| Crystal | System | Functional | Remark | Result |
|---|---|---|---|---|
| amorphous InGaZnO4 (cooled at 270 K/ps) | O atom (bonded to 1 Ga and 2 Zn at 1.80 to 1.97 Å), defect-free, quenched sample 3 | LAK on r2SCAN geometries | such values missed their lab check; a learned potential made the glass | oxygen-17 quadrupolar coupling C_Q 3.64 MHz |
| amorphous multicomponent oxide with In, Ga and Zn cations in a mole ratio of 10:1:1 | O atom (bonded to 2 In and 1 Ga; 2.41 Å from the defect) at interstitial H (charge +1; as a hydroxyl; nearest metals In at 2.6 Å, In at 2.7 Å, In at 2.7 Å, Ga at 2.9 Å and In at 3.0 Å) | HSE06 on r2SCAN geometries | such values missed their lab check; a learned potential made the glass; the sign means little, as η is near 1 | oxygen-17 quadrupolar coupling C_Q 4.12 MHz |
| amorphous In-Zn-O with In:Zn = 1:3 | O atom (bonded to 1 In and 2 Zn; 3.81 Å from the defect) at interstitial H (charge -1; as a hydroxyl; nearest metals Zn at 2.3 Å, Zn at 2.5 Å, Zn at 2.6 Å, In at 2.7 Å and Zn at 3.0 Å) | HSE06 on r2SCAN geometries | such values missed their lab check; a learned potential made the glass; it may ionize in a larger cell; metals trap two of the electrons, and in HSE06 such forms are almost never as stable as charge +1 | oxygen-17 quadrupolar coupling C_Q 3.92 MHz |
| amorphous In-Ga-O with In:Ga = 1:1 | O atom (bonded to 2 In and 1 Ga; 3.98 Å from the defect) at interstitial H (charge -1; as H on metal; nearest metals Ga at 1.6 Å, Ga at 2.5 Å, Ga at 2.5 Å, In at 2.9 Å and Ga at 3.2 Å) | DFT-r2SCAN | such values missed their lab check; a learned potential made the glass; usually not the lowest form at this charge | oxygen-17 quadrupolar coupling C_Q 5.94 MHz; EFG asymmetry parameter η 0.32 |
| amorphous multicomponent oxide with In, Ga and Zn cations in a mole ratio of 5:1:3 | O atom (bonded to 1 In and 3 Zn; 3.77 Å from the defect) at an O vacancy holding one H (charge +1; as H on metal; the missing O was bonded to 2 In, 1 Ga and 1 Zn; nearest metals Ga at 2.0 Å, In at 2.3 Å, In at 2.5 Å, Zn at 2.5 Å and In at 3.4 Å) | HSE06 on r2SCAN geometries | such values missed their lab check; a learned potential made the glass | oxygen-17 quadrupolar coupling C_Q 3.55 MHz |
| non-crystalline Ga2O3 | O atom (bonded to 3 Ga; 3.98 Å from the defect) at an O vacancy (charge +2; the missing O was bonded to 3 Ga; nearest metals Ga at 2.2 Å, Ga at 2.3 Å, Ga at 2.7 Å, Ga at 3.3 Å and Ga at 3.8 Å) | DFT-r2SCAN | such values missed their lab check; a learned potential made the glass | oxygen-17 quadrupolar coupling C_Q 4.13 MHz; EFG asymmetry parameter η 0.31 |
| amorphous multicomponent oxide with In, Ga and Zn cations in a mole ratio of 2:1:2 | O atom (bonded to 3 Zn; 3.16 Å from the defect) at an O vacancy (charge +2; the missing O was bonded to 2 In and 2 Zn; nearest metals In at 2.4 Å, Zn at 2.7 Å, In at 2.8 Å, Zn at 3.2 Å and In at 3.6 Å) | LAK on r2SCAN geometries | such values missed their lab check; a learned potential made the glass; includes a lasting rearrangement of the glass | oxygen-17 quadrupolar coupling C_Q 4.69 MHz |
| amorphous multicomponent oxide with In, Ga and Zn cations in a mole ratio of 1:1:4 | O atom (bonded to 1 In and 3 Zn; 3.04 Å from the defect) at an O vacancy (charge 0; the missing O was bonded to 4 Zn; nearest metals Zn at 1.7 Å, Zn at 1.9 Å, Zn at 1.9 Å, Zn at 3.0 Å and In at 3.4 Å) | DFT-r2SCAN | such values missed their lab check; a learned potential made the glass | oxygen-17 quadrupolar coupling C_Q 3.50 MHz; EFG asymmetry parameter η 0.60 |